First-principles data

| formula | space group | case | theory | remark | surface energy [J/m2] |
|---|---|---|---|---|---|
| Al2NP (11-20) | P3m1 | 5.2 Å slab | LDA | - | 0.91 |
| rock-salt MgS | Fm-3m | (001) surface, 7.8 Å film | PW91 | doubtful: it includes the strain energy of another functional's geometry | 0.41 |
| Zn3SSeTe | Cm | (010) surface, 4.1 Å film | PET-MAD-S 1.6+D3(BJ) (machine-learned potential) | - | 0.46 |
| Y2Cl3 | C2/m | (010) surface, 3.8 Å film | PET-MAD-S 1.6 (machine-learned potential) | - | 0.63 |